| compound | space group | case | theory | remark | effective mass of electrons [m_0] |
|---|---|---|---|---|---|
| AgS2TaO7 | Cmcm, No. 63 | - | rev-vdW-DF2 | doubtful | 2.15 |
| Cd4TeSe2S | Cm, No. 8 | - | GGA-PBEsol | - | 0.06 |
| Pb3Ti2SnO9 | Cm | - | AM05 | doubtful | 1.39 |
| CsRhSe2 | R3m, No. 160 | - | HSE | - | 0.37 |
| Ca6VS7O | I4mm, No. 107 | - | HSE | doubtful | 5.33 |
| Sn4HfZr3S12 | Pm, No. 6 | - | r²SCAN | doubtful | 0.81 |
| Cu2TeBr6 | R-3, No. 148 | 2D sheet, N = 2 layers | HSE06+D3 | - | 0.51 |
| RbLiSnCl6 | P312, No. 149 | - | PBEsol+D3(BJ) | - | 1.22 |
| K2LiScCl6 | I4/m, No. 87 | - | r²SCAN | doubtful | 3.32 |
| Lu4Sn3GeO14 | R-3m | - | r²SCAN | - | 0.33 |
| K2MnGeF6 | R-3, No. 148 | - | GGA-PBEsol | - | 1.70 |
| FrCs2NbO4 | I-42m, No. 121 | - | r²SCAN | - | 0.45 |